Simulation summary

According to r2SCAN, Tl2InTi15O12Te6 (P4/mmm) has a volume per atom of 17 Å³ per atom.